DFT results

ωB97M-V/SMD//B3LYP-D4 gives transition state 2 for Zr-N bond breaking by aqueous HCl in the oxidized Zr-nitride surface model cluster ZrF3-NH2 (3 further explicit waters, etchant at 1 mol/L, its parts already together, a path on which the metal first binds the new group; at this point: Zr-N breaks and H transfer) a Zr-N WBO (bond to leaving group) of 0.10, an IAO atomic charge at the Zr centre of 1.77 e and an intrinsic atomic orbital (IAO) charge of the departing nitrogen of -0.85 e.